DFT results

rSCAN predicts that Mg4ScSe5 (space group I4/mmm) has a density of states within about 0.2 eV of the Fermi level of 0.234 states/eV per atom.

r2SCAN predicts that ScPd4ZnGa2 (space group Immm) has a density of states within about 0.4 eV of the Fermi level of 0.350 states/eV per atom and an energy relative to the P4/mmm order with 100% unlike pairs of 17.67 meV/atom.

HSE06 gives Sr2CdGeN (space group P2_1/m, no. 11) (ε_biax = -1% in the (001) plane) a volume of 25 Å³ per atom.

r2SCAN predicts that CuNi2IO6 (space group R3) (remark: doubtful) has a lowest optical phonon at the zone centre (negative if imaginary) of 102.1 cm⁻¹.

rev-vdW-DF2 gives NbOBrI2 (space group C2/m, no. 12) (ε_biax = -0.5% in the (010) plane) a hole mass (harmonic mean over directions) of 1.191 m_e, an energy relative to the unstrained cell of 0.252 meV/atom and a mean in-plane stress, positive in tension of -0.195 GPa.

WC gives Cu2NbVO6 (space group R3) (-3% uniaxial strain along [0001]) (remark: doubtful) a hole mass (harmonic mean over directions) of 2.678 m_e.

HSE06 gives In2Ga2B4AsP7 (space group P1, no. 1) (P1-ordered, unlike-pair fraction 26%) a volume of 17 Å³ per atom.

GW (G₀W₀@r2SCAN) gives Al4CO4 (space group Cmc21) (+4.5% shear strain between [010] and [100]) an onset of strong absorption (10 per μm) of 6.911 eV, a reflectance at 589 nm of 6.782 %, a refractive index at 589 nm of 1.704, an extinction coefficient at 589 nm of 0.000, a refractive index at 193 nm of 2.043 and an extinction coefficient at 193 nm of 0.087. When unstrained Al4CO4 (orthorhombic) is measured, the refractive index is 2.01 (at 589 nm, greatest principal value).

PBEsol+DMFT predicts that CoNi3Cu4 (space group I4/mmm, no. 139) (under 15 GPa pressure) has a largest lasting moment of a d shell in the paramagnet of 1.221 μB, a largest instantaneous moment of a d shell of 1.660 μB and a mass enhancement of the quasiparticles of 2.771.

PBEsol gives La2CuIrAs2O2 (space group P-4m2, no. 115) (ε_biax = -4.5% in the (001) plane) a density of states within about 0.2 eV of the Fermi level of 0.526 states/eV per atom, an energy relative to the unstrained cell of 29.76 meV/atom and a mean in-plane stress, positive in tension of -5.506 GPa.

r2SCAN gives CoPtRu2Si5 (space group P3m1, no. 156) (in the unit cell of CoPtNi2Si5) a density of states within about 0.2 eV of the Fermi level of 0.522 states/eV per atom.

vdW-DF-cx predicts that titanium disulfide (TiS2) (space group P6_3/mmc, no. 194) has a calculated band gap of 0.0 eV. Experimentally, TiS2 (P-3m1) has a band gap of 0.2 eV (approximate, degenerate semiconductor).